Simulation summary

PBE0@PBE run on lithium cyanamide(100) slab [I4/mmm], 3.7 Å film finished: calculated bandgap = 5.27 eV
PBE run on ScGaO3 [C2/m] finished: calculated bandgap = 3.37 eV
LDA run on B3AlN4(11-20) slab [P3m1], 6.7 Å film finished: calculated bandgap = 2.26 eV
HSE06@PBE run on ordered Rb0.5Na0.5O [Pmmn] finished: calculated bandgap = 3.71 eV